Simulation summary

Crystal  Space group  System  Method  Remark  Result
K2Cs4SbP  P-6m2  +2% uniaxial strain along [0001]  SCAN  -  total energy per atom referenced to zero strain 1.038 meV/atom; applied uniaxial stress (σ > 0 for tension) 0.344 GPa
zinc tantalate  C2  +1.2% biaxial strain in the (001) plane  PET-MAD-S 1.6 (machine-learned potential)  -  total energy per atom referenced to zero strain 2.674 meV/atom; average in-plane normal stress (+ tensile, − compressive) 2.902 GPa
CoCu11  C2/m  +3% biaxial strain in the (010) plane  SevenNet-0 (machine-learned potential)  -  total energy per atom referenced to zero strain 11.84 meV/atom; average in-plane normal stress (+ tensile, − compressive) 5.357 GPa
Sn3Si3N8  C2  +1.5% uniaxial strain along [001], other dimensions held  GGA-PBEsol  -  total energy per atom referenced to zero strain 1.855 meV/atom; applied uniaxial stress (σ > 0 for tension) 3.544 GPa
FeTi2Ga2  P4/mbm  +3% biaxial strain in the (001) plane  GGA-PBEsol  doubtful  total energy per atom referenced to zero strain 15.92 meV/atom
FeY2C2  C2/m  -3% biaxial strain in the (001) plane  PET-OMat-S (machine-learned potential)  -  total energy per atom referenced to zero strain 22.17 meV/atom; average in-plane normal stress (+ tensile, − compressive) -7.955 GPa
Pb4SnS2Se3  R-3m  +2% biaxial strain in the (0001) plane, other dimensions held  r²SCAN  -  total energy per atom referenced to zero strain 7.872 meV/atom; average in-plane normal stress (+ tensile, − compressive) 2.228 GPa
MgSrSi  Pnma  +2% uniaxial strain along [100], other dimensions held  GGA-PBEsol  -  total energy per atom referenced to zero strain 2.947 meV/atom; applied uniaxial stress (σ > 0 for tension) 1.920 GPa
Li10SiP2Se12  P42mc  -0.5% uniaxial strain along [100]  r²SCAN  -  total energy per atom referenced to zero strain 0.048 meV/atom; applied uniaxial stress (σ > 0 for tension) -0.133 GPa
SiS  Cmc21  +0.75% uniaxial strain along [100]  r²SCAN+D3(BJ)  -  total energy per atom referenced to zero strain 0.682 meV/atom; applied uniaxial stress (σ > 0 for tension) 1.287 GPa
AuIrBa2  R3m  -1.2% biaxial strain in the (0001) plane  SevenNet-l3i5 (machine-learned potential)  -  total energy per atom referenced to zero strain 4.481 meV/atom; average in-plane normal stress (+ tensile, − compressive) -1.619 GPa
C3H3N7O3  P-1  -1.6% biaxial strain in the (100) plane  PET-MAD-S 1.6+D3(BJ) (machine-learned potential)  -  total energy per atom referenced to zero strain 0.481 meV/atom; average in-plane normal stress (+ tensile, − compressive) -0.477 GPa
ZnCu2O4  I41/a  +2.4% biaxial strain in the (001) plane, other dimensions held  PET-MAD-S 1.6 (machine-learned potential)  -  total energy per atom referenced to zero strain 11.43 meV/atom; average in-plane normal stress (+ tensile, − compressive) 7.498 GPa
MgHg3S2Se2  R3m  +1% biaxial strain in the (0001) plane  r²SCAN  -  total energy per atom referenced to zero strain 1.450 meV/atom; average in-plane normal stress (+ tensile, − compressive) 0.886 GPa
PuRuB4  Cmmm  +3% uniaxial strain along [010]  PET-OMat-S (machine-learned potential)  not the ground state  total energy per atom referenced to zero strain 11.10 meV/atom; applied uniaxial stress (σ > 0 for tension) 11.48 GPa
ZrCdN2  I41/amd  +1.5% uniaxial strain along [001], other dimensions held  GGA-PBEsol  -  total energy per atom referenced to zero strain 1.261 meV/atom; applied uniaxial stress (σ > 0 for tension) 2.638 GPa
In4HgAs4Se  R3m  +1.5% shear strain between [0001] and [1-100]  vdW-DF2  -  total energy per atom referenced to zero strain 0.345 meV/atom; τ 0.226 GPa
NiPtCoFe  Pmmm  +0.5% uniaxial strain along [010]  EAM (force field)  -  total energy per atom referenced to zero strain 0.067 meV/atom; applied uniaxial stress (σ > 0 for tension) 0.360 GPa
GaAl3Ir2Zr2  Cm  +1% biaxial strain in the (010) plane  PET-OMat-S (machine-learned potential)  -  total energy per atom referenced to zero strain 1.888 meV/atom; average in-plane normal stress (+ tensile, − compressive) 1.775 GPa
PtPd4Mn  C2/m  +1% biaxial strain in the (001) plane  CHGNet 0.3.0 (machine-learned potential)  -  total energy per atom referenced to zero strain 1.661 meV/atom; average in-plane normal stress (+ tensile, − compressive) 1.613 GPa
GaAl5P5As  Pmm2  +6.75% shear strain between [001] and [010]  PET-OMAD-S (machine-learned potential)  -  total energy per atom referenced to zero strain 15.91 meV/atom; τ 3.647 GPa
NiGe4  P3121  -1% biaxial strain in the (0001) plane  SevenNet-0 (machine-learned potential)  -  total energy per atom referenced to zero strain 0.719 meV/atom; average in-plane normal stress (+ tensile, − compressive) -0.690 GPa
Sn4V  I-42m  +2% uniaxial strain along [100]  PET-OMat-S (machine-learned potential)  -  total energy per atom referenced to zero strain -2.138 meV/atom; applied uniaxial stress (σ > 0 for tension) -0.087 GPa
rhombohedral erbium oxyfluoride  -  +2% biaxial strain in the (0001) plane  PET-OMat-S (machine-learned potential)  -  total energy per atom referenced to zero strain 7.881 meV/atom; average in-plane normal stress (+ tensile, − compressive) 4.841 GPa
Mo5Ge3  I4/mcm  +1.5% uniaxial strain along [001]  PET-OMAD-S (machine-learned potential)  -  total energy per atom referenced to zero strain 3.013 meV/atom; applied uniaxial stress (σ > 0 for tension) 4.287 GPa
UVC2  Pnma  +2.25% uniaxial strain along [001], other dimensions held  PET-OMat-S (machine-learned potential)  -  total energy per atom referenced to zero strain 7.416 meV/atom; applied uniaxial stress (σ > 0 for tension) 8.813 GPa
GeAsSe  Pnna  +3% uniaxial strain along [100]  r²SCAN+D3(BJ)  -  total energy per atom referenced to zero strain 3.555 meV/atom; applied uniaxial stress (σ > 0 for tension) 1.500 GPa
yttrium ruthenate pyrochlore  -  -1% uniaxial strain along [001]  GGA-PBEsol  doubtful  total energy per atom referenced to zero strain 0.886 meV/atom; applied uniaxial stress (σ > 0 for tension) -2.302 GPa
VZrN2  P3m1  -1% biaxial strain in the (0001) plane  MACE-MPA-0 (machine-learned potential)  -  total energy per atom referenced to zero strain 2.330 meV/atom; average in-plane normal stress (+ tensile, − compressive) -3.586 GPa
PdZrSi  Pnma  +3% biaxial strain in the (001) plane  HISS  -  total energy per atom referenced to zero strain 28.85 meV/atom; average in-plane normal stress (+ tensile, − compressive) 8.844 GPa
MoSiGe  P3212  +1.5% biaxial strain in the (11-20) plane  GGA-PBEsol  -  total energy per atom referenced to zero strain 8.499 meV/atom; average in-plane normal stress (+ tensile, − compressive) 6.386 GPa
Ru3YSi2  P6/mmm  -2% biaxial strain in the (10-10) plane  PET-MAD-S 1.6 (machine-learned potential)  -  total energy per atom referenced to zero strain 13.65 meV/atom; average in-plane normal stress (+ tensile, − compressive) -6.901 GPa